Compound, Symmetry, Functional, Remark, ΔE_f [eV/atom]
CHf2N3Zr2, R-3m, vdW-DF-cx, -, -1.78
HfRh5Ni2, I4/mmm, PET-OMat-S (machine-learned potential), -, -0.32
P2STe2, R-3m, optB88-vdW, doubtful: it includes the strain energy of another functional's geometry, 0.09
Ti3Co13, P-6m2, r2SCAN, doubtful: it includes the strain energy of another functional's geometry, -0.12
Al8CoGa4PtY2, I4/mmm, SevenNet-l3i5 (machine-learned potential), -, -0.57
Ba2SnZn2, C2/c, PET-OMAD-S (machine-learned potential), -, -0.35
Co3CuIn2, P3m1, BEEF-vdW, doubtful: it includes the strain energy of another functional's geometry, 0.43
ordered LaInSe0.5S2.5, Cm, PET-OMat-S+D3(BJ) (machine-learned potential), -, -1.34
Fe2Pd6CuAg, Cm, PET-OMat-S (machine-learned potential), -, -0.06
ordered Hf0.5Ti0.5CoB3, C2/m, HSE06, doubtful: it includes the strain energy of another functional's geometry, -0.63
ordered Ca2IrRhAl0.5Ga0.5, C2, PBEsol, -, -0.56
ScMnSn, Pnma, r2SCAN, doubtful: it includes the strain energy of another functional's geometry, -0.45
As2Nb, C2/m, SevenNet-l3i5+D3(BJ) (machine-learned potential), -, -0.60
NbPt, P4/nmm, PBEsol, -, -0.55
Mo2N2RuV, Amm2, PBEsol, -, -0.33
ordered ZrSe1.2Te0.8, P-3m1, r²SCAN+rVV10, -, -1.36